Computed values

niobium pentoxide (Pmma, no. 51), -2% biaxial strain in the (001) plane by HSE06 => calculated bandgap energy 2.82 eV; vs experiment: unstrained Nb2O5 (phase not stated): band gap = 3.49 eV
Zr4S5Se2Te (P3m1, no. 156), at 4 GPa by rMGGAC => calculated bandgap energy 0.00 eV
Ag2AuTe2 (C2/m, no. 12) by HSE06 => calculated bandgap energy 0.00 eV
In2SiO (I-42d, no. 122) by HSE06 => calculated bandgap energy 0.00 eV
Pd2Pt4Ge3 (Amm2), +1% uniaxial strain along [010] by LDA => calculated bandgap energy 0.00 eV
CH4N2Se (P-421m, no. 113), +3% biaxial strain in the (001) plane, other dimensions held by DD-r2SCANH => calculated bandgap energy 6.49 eV
indium disilicate (C2/m, no. 12), +2% uniaxial strain along [001] by PBEsol => calculated bandgap energy 2.83 eV
Bi2Sb2STe5 (P2/m), +1% biaxial strain in the (001) plane by B1WC => calculated bandgap energy 0.56 eV